Formula, Symmetry, System, observed, Theory, Remark, Result
Ga₃ScAl₂N₆, "P31m, trigonal", -, -, DFT (PBE), -, lattice constant a 5.630 Å; lattice constant c 5.157 Å
TaNbRu₆, "C2/m, monoclinic", "neutral Ru vacancy defect (next to 1 Nb, 8 Ru and 3 Ta), 32 atoms per supercell", -, r2SCAN meta-GGA, -, mean outward shift of the defect site's first shell of neighbours -0.017 Å; largest shift of a host atom 0.094 Å
fluorite cadmium difluoride, "Fm3̄m, cubic", "(1 1 1) surface, 15.8 Å thick", "CdF2 (fluorite, Fm-3m): electron affinity 4 eV (single crystal, photoemission yield)", HSE06@PBE, -, electron affinity 4.93 eV
Zn6TeS2Se3, C2, -, -, DFT (PBEsol), -, mean distance from S to its 4 nearest neighbours 2.340 Å; mean distance from Te to its 4 nearest neighbours 2.591 Å
MgCdZnS₃, "C222₁, orthorhombic", -, -, DFT (PBEsol), -, bulk modulus 65 GPa
scandium(III) fluoride, "Pm3̄m, cubic", "neutral H in an interstitial position, 32-atom cell, Sc-rich growth conditions", -, MACE-MPA-0 (machine-learned potential), -, formation energy 2.35 eV
dhcp Al, P63/mmc, -, "Al (fcc, Fm-3m): density 2690 kg/m³", r2SCAN meta-GGA, -, lattice constant a 2.822 Å; lattice constant c 9.278 Å; density 2.801 g/cm³; mean distance to the nearest neighbour 2.822 Å; shortest distance between two atoms 2.822 Å
Nb₂AsP, "Imm2, orthorhombic", -, -, DFT-LDA, doubtful, density of states within about 0.2 eV of the Fermi level 0.175 states/eV per atom; mean Fermi velocity 3.100 10⁵ m/s